First-principles data

formula  space group  theory  remark  conduction-band effective mass [mₑ]
Rb2SnCd2Te4  C2/m  r²SCAN  doubtful  0.36
tetragonal GaAg2BS4  I-4, No. 82  PBEsol+D3  -  0.20
tetragonal In2Sr3O5Se  P4/mmm, No. 123  r²SCAN  -  0.23
trigonal GaGeP  P3m1, No. 156  DFT-LDA  -  0.16
rhombohedral TlRbO2  R-3m, No. 166  LAK  -  0.31
monoclinic InAlGaB2N5  Cm, No. 8  rMGGAC  -  0.38
Ba3SSe2  Immm  r²SCAN  doubtful  0.43
RbNaMg2As2  P4mm  HSE  -  0.16
K2HfF4BrCl  Cm  GGA-PBEsol  doubtful: two programs disagree under PBEsol  2.32
tetragonal InKCl4  I4_1/a, No. 88  r2SCAN+rVV10  -  0.58
CsLiTe  P4/nmm  DFT-LDA  doubtful  0.72
monoclinic Mg3BeSeTe3  Cm, No. 8  r²SCAN  -  0.28
Sr2HgO2Cl2  C2/m  TASK  -  0.81
Be2Ge2P3Sb  C2  optB88-vdW  -  0.34
Cs2KInCl6  R-3  BLYP  -  0.67
trigonal RuTlLiH6  P312, No. 149  GGA-PBEsol  -  0.64